Simulation summary

At the LDA (VWN) level, Ti5Pd [Cmmm] (+2% uniaxial strain along [100]) shows a density of states N(E) averaged over approximately E_F ± 0.2 eV of 1.476 states/eV per atom.
According to AM05, Ti4AlC2Se [P-6m2] has a density of states N(E) averaged over approximately E_F ± 0.2 eV of 0.256 states/eV per atom.
According to vdW-DF-C09, Ba2Al3Sn [Pmm2] (on the lattice of Ba2Ga3Sn) has a density of states N(E) averaged over approximately E_F ± 0.2 eV of 0.580 states/eV per atom.
According to optB88-vdW, Zr3In3Al2 [P-62m] (on the lattice of Ti3In3Al2) has a density of states N(E) averaged over approximately E_F ± 0.2 eV of 0.589 states/eV per atom.
At the HSE03 level, Rh2Ni3 [Immm] (-1.5% biaxial strain in the (100) plane) shows a density of states N(E) averaged over approximately E_F ± 0.2 eV of 0.418 states/eV per atom, a spin polarization around the Fermi energy of -47.36 %, a maximum local spin moment of 1.157 Bohr magnetons, a ΔE vs. the undeformed cell of -12.30 meV/atom and a mean in-plane stress σ_∥ (positive = tensile) of -3.209 GPa.
According to vdW-DF, AgSn2 [Fm-3m] (+1.6% biaxial strain in the (111) plane) has a density of states N(E) averaged over approximately E_F ± 0.2 eV of 0.584 states/eV per atom, an average v_F of 9.325 10⁵ m/s and a mean in-plane stress σ_∥ (positive = tensile) of -0.156 GPa.
At the OFR2 level, PdAuIn [Imma] (on the lattice of NiAuIn) shows a density of states N(E) averaged over approximately E_F ± 0.2 eV of 0.338 states/eV per atom.
According to WC, NbAu2 [P6/mmm] (at 12 GPa) has a density of states N(E) averaged over approximately E_F ± 0.2 eV of 0.300 states/eV per atom and an average v_F of 6.436 10⁵ m/s.
At the DFT-PBEsol level, ZrTa2MoSi2 [Cm] shows a density of states N(E) averaged over approximately E_F ± 0.2 eV of 0.611 states/eV per atom, a VRH shear modulus G of 111.6 GPa, a polycrystalline Young's modulus (Hill) of 283.3 GPa, a Drude plasma energy ħω_p averaged over directions of 2.778 eV, a ⟨ρλ⟩ (orientational average) of 21.85 10⁻¹⁶ Ω m² and a Poisson's ratio (Voigt–Reuss–Hill average) of 0.269.
According to MS1, AuAl [Pm-3m] has a density of states N(E) averaged over approximately E_F ± 0.2 eV of 0.324 states/eV per atom and an average v_F of 10.92 10⁵ m/s.
According to PBEsol+SOC, NdTaSbO [P4/nmm] has a density of states N(E) averaged over approximately E_F ± 0.2 eV of 2.186 states/eV per atom, a maximum local spin moment of 2.794 Bohr magnetons and a largest single-atom μ_orb (magnitude) of 2.347 Bohr magnetons.
According to r²SCAN+rVV10, CaMoB4 [P6/mmm] has a density of states N(E) averaged over approximately E_F ± 0.2 eV of 0.200 states/eV per atom, a Drude plasma energy ħω_p averaged over directions of 4.627 eV, an unscreened plasma energy in the basal plane of 5.365 eV, an intraband plasma frequency ω_p (E ∥ c) of 2.584 eV, a ⟨ρλ⟩ (orientational average) of 15.26 10⁻¹⁶ Ω m² and a ρλ figure of merit for basal-plane transport of 11.61 10⁻¹⁶ Ω m².